Calculated properties

At the optPBE-vdW level, tetragonal RbLiHgTe2 (space group No. 119) shows an E_f of -0.77 eV atom⁻¹.
According to PET-OMAD-S (machine-learned potential), hexagonal TaMoRu3Ir3 (space group No. 187) has an E_f of -0.36 eV atom⁻¹.
According to DFT-PBEsol, monoclinic ordered Mo0.25W0.75O3 (space group No. 8) has an E_f of -2.15 eV atom⁻¹.
According to SCAN+rVV10, orthorhombic Pt5Ag (space group No. 65) (remark: doubtful: it includes the strain energy of another functional's geometry) has an E_f of 0.02 eV atom⁻¹.
At the DFT (LDA) level, trigonal TaWSSe3 (space group No. 156) (remark: doubtful: it includes the strain energy of another functional's geometry) shows an E_f of -0.80 eV atom⁻¹.
At the r²SCAN+rVV10+SOC level, cubic barium hexafluorotitanate (space group No. 225) shows an E_f of -3.91 eV atom⁻¹.
According to DFT-PBEsol, trigonal EuMn2Sb2 (space group No. 164) (remark: not the ground state) has an E_f of -0.16 eV atom⁻¹.
At the DFT (r2SCAN) level, Tl3ClBr2 (space group P-3m1) shows an E_f of -1.10 eV atom⁻¹.
According to r²SCAN+rVV10, monoclinic Ge2PtSe2S4 (space group No. 8) has an E_f of -0.40 eV atom⁻¹.
According to DFT-PBEsol, tetragonal Mg3Pd2In (space group No. 123) has an E_f of -0.53 eV atom⁻¹.
According to r²SCAN+rVV10, orthorhombic InGaNAs (space group No. 26) (remark: doubtful: it includes the strain energy of another functional's geometry) has an E_f of -0.30 eV atom⁻¹.
According to MACE-MPA-0 (machine-learned potential), rhombohedral Cd3SnTe4 (space group No. 166) has an E_f of -0.32 eV atom⁻¹.
At the DFT (r2SCAN) level, orthorhombic K2AgF3 (space group No. 71) shows an E_f of -2.32 eV atom⁻¹.
According to PET-OMAD-S+D3(BJ) (machine-learned potential), monoclinic CdSbI (space group No. 11) (remark: doubtful) has an E_f of -0.35 eV atom⁻¹.
According to DFT-PBEsol, monoclinic SrZrBi2O8 (space group No. 12) (remark: doubtful: it relaxed to a cell whose proportions differ from the given one's by over 8%) has an E_f of -1.84 eV atom⁻¹.
At the vdW-DF2 level, Y4As3N (space group Pm-3m) shows an E_f of -1.34 eV atom⁻¹.